DFT results

Calculations on a neutral Hf vacancy (5-fold site) in Hf4CN2 (space group I-4m2) (35-atom cell) with DFT-r2SCAN yield an electronic density of states near the Fermi level (within about 0.4 eV) of 0.424 states/eV per atom. With DFT-r2SCAN, we obtain for the (110) surface of B11 TiAg (space group P4/nmm, no. 129) (thickness t = 4.1 Å) an electron work function of 3.86 eV.